{"formula": "bare Al(111) surface", "case": "ordered monolayer of the alkyne C14H26 (R-C≡CH → RCC* + ½ H2, R = dodecyl), coverage 4.84 molecules nm⁻², 1 per surface cell", "xc": "BEEF-vdW on rev-vdW-DF2 geometries", "remark": "not checked against measurements; a thicker slab binds a little more weakly", "SAM formation energy per molecule vs the unfunctionalized surface and gas-phase precursor (negative if exothermic) [eV]": -0.97}
{"formula": "bare rutile SnO2(110)", "case": "ordered monolayer of the phosphonic acid C2H7O3P (R-PO(OH)2 → RPO3H* + H*, R = ethyl, H* on a surface anion), 2.33 molecules per nm², 1 per cell", "xc": "r²SCAN+rVV10 on rev-vdW-DF2 geometries", "remark": "not checked against measurements; sensitive to the slab's thickness; protons moved, so the layer isn't quite the equation's product", "SAM formation energy per molecule vs the unfunctionalized surface and gas-phase precursor (negative if exothermic) [eV]": -4.42}
{"formula": "clean MgO(100) surface", "case": "ordered monolayer of the sulfonic acid C10H5F17O3S (R-SO3H → RSO3* + H*, R = 1H,1H,2H,2H-perfluorodecyl, H* on a surface anion), coverage 3.79 molecules nm⁻², 2 per surface cell", "xc": "r²SCAN+rVV10 on rev-vdW-DF2 geometries", "remark": "not checked against measurements", "SAM formation energy per molecule vs the unfunctionalized surface and gas-phase precursor (negative if exothermic) [eV]": -3.25}
{"formula": "clean (-111) surface of monoclinic ZrO2", "case": "ordered monolayer of the carboxylic acid C12H22O2 (R-COOH → RCOO* + H*, R = undec-10-enyl, H* on a surface anion), coverage 4.51 molecules nm⁻², 2 per surface cell", "xc": "rev-vdW-DF2", "remark": "not checked against measurements", "SAM formation energy per molecule vs the unfunctionalized surface and gas-phase precursor (negative if exothermic) [eV]": -2.67, "grafting energy per unit area from the vapour onto the ungrafted surface (negative = favourable) [eV/nm²]": -12.1}
{"formula": "bare Ag(111)", "case": "ordered monolayer of the alcohol C8H18O (R-OH → RO* + ½ H2, R = octyl), 3.97 molecules per nm², 2 per cell", "xc": "optB88-vdW on rev-vdW-DF2 geometries", "remark": "not checked against measurements", "SAM formation energy per molecule vs the unfunctionalized surface and gas-phase precursor (negative if exothermic) [eV]": -0.66}
{"formula": "adsorbate-free wurtzite-structure ZnO(10-10)", "case": "ordered monolayer of the phosphonic acid C6H2F5O3P (R-PO(OH)2 → RPO3H* + H*, R = pentafluorophenyl, H* on a surface anion), coverage 3.98 molecules nm⁻², 2 per surface cell", "xc": "r²SCAN+rVV10 on rev-vdW-DF2 geometries", "remark": "not checked against measurements; protons moved, so the layer isn't quite the equation's product", "SAM formation energy per molecule vs the unfunctionalized surface and gas-phase precursor (negative if exothermic) [eV]": -3.62}
{"formula": "bare Rh(111) surface", "case": "ordered monolayer of the phosphonic acid C12H27O3P (R-PO(OH)2 → RPO3* + H2, R = dodecyl), coverage 3.22 molecules nm⁻², 1 per surface cell", "xc": "optB88-vdW on rev-vdW-DF2 geometries", "remark": "not checked against measurements", "SAM formation energy per molecule vs the unfunctionalized surface and gas-phase precursor (negative if exothermic) [eV]": -2.20}
{"formula": "bare tetragonal SrTiO3(001), TiO2-ended", "case": "ordered monolayer of the carboxylic acid C9H18O2 (R-COOH → RCOO* + H*, R = octyl, H* on a surface anion), coverage 3.3 molecules nm⁻², 1 per surface cell", "xc": "rev-vdW-DF2", "remark": "not checked against measurements", "SAM formation energy per molecule vs the unfunctionalized surface and gas-phase precursor (negative if exothermic) [eV]": -2.74, "grafting energy per unit area from the vapour onto the ungrafted surface (negative = favourable) [eV/nm²]": -9.1}
{"formula": "bare monoclinic HfO2(001)", "case": "ordered monolayer of the carboxylic acid C12H22O2 (R-COOH → RCOO* + H*, R = undec-10-enyl, H* on a surface anion), 2.53 molecules per nm², 2 per cell", "xc": "BEEF-vdW on rev-vdW-DF2 geometries", "remark": "not checked against measurements; the surface may rebuild to a lower form; includes a rearrangement of the surface", "SAM formation energy per molecule vs the unfunctionalized surface and gas-phase precursor (negative if exothermic) [eV]": -2.64}
{"formula": "bare Ta(110) surface", "case": "ordered monolayer of the thiol C7H8S (R-SH → RS* + ½ H2, R = benzyl), coverage 5.21 molecules nm⁻², 2 per surface cell", "xc": "BEEF-vdW on rev-vdW-DF2 geometries", "remark": "not checked against measurements", "SAM formation energy per molecule vs the unfunctionalized surface and gas-phase precursor (negative if exothermic) [eV]": -2.23, "bare-substrate work function [eV]": 5.01}
{"formula": "bare Au(111) surface", "case": "ordered monolayer of the alcohol C18H38O (R-OH → RO* + ½ H2, R = octadecyl), coverage 4.58 molecules nm⁻², 1 per surface cell", "xc": "optB88-vdW on rev-vdW-DF2 geometries", "remark": "not checked against measurements; without the herringbone reconstruction", "SAM formation energy per molecule vs the unfunctionalized surface and gas-phase precursor (negative if exothermic) [eV]": -1.32}
{"formula": "bare Ni(111)", "case": "ordered monolayer of the phosphonic acid C18H39O3P (R-PO(OH)2 → RPO3H* + ½ H2, R = octadecyl), 4.81 molecules per nm², 1 per cell", "xc": "optB88-vdW on rev-vdW-DF2 geometries", "remark": "not checked against measurements", "SAM formation energy per molecule vs the unfunctionalized surface and gas-phase precursor (negative if exothermic) [eV]": -3.61}